Calculated properties

## InAs$_{2}$Te$_{4}$ (R-3m, No. 166)
r²SCAN+rVV10 results
K$_{0}$: 38 GPa

## CuGeAsS (Pca2$_{1}$, No. 29), temperature: 300
r2SCAN results
maximum directional lattice thermal conductivity at room temperature from the Boltzmann transport equation with r2SCAN: 9.24 W m⁻¹ K⁻¹
directionally averaged lattice thermal conductivity κ$_{l}$ at room temperature for a monoisotopic composition (Peierls–Boltzmann equation, r2SCAN): 9.24 W m⁻¹ K⁻¹
4ph scattering rate Γ$_{4ph}$ normalised by the total rate for heat-carrying modes at room temperature (BTE with r2SCAN force constants): 11.2 %
phonon MFP at 50% of cumulative κ$_{L}$ at room temperature from the Boltzmann transport equation with r2SCAN: 153.9 nm
κ$_{ph}$,a (300 K, r2SCAN BTE): 9.20 W m⁻¹ K⁻¹
lattice contribution to the thermal conductivity along b at room temperature (Boltzmann transport, r2SCAN meta-GGA): 9.01 W m⁻¹ K⁻¹

## Ge$_{2}$Te$_{3}$ (P-31m, No. 162)
vdW-DF-cx results
net spin moment: 0.0 μ_B/atom

## rock-salt ScAs (Fm-3m), temperature: 300, grain: 20
Boltzmann equation in the hybrid HSE06 results
phonon ⟨Γ/ω⟩ at room temperature (HSE06, BTE): 0.46 %
wave-like tunneling fraction of κ$_{L}$ at room temperature from the Boltzmann transport equation with HSE06: 0.26 %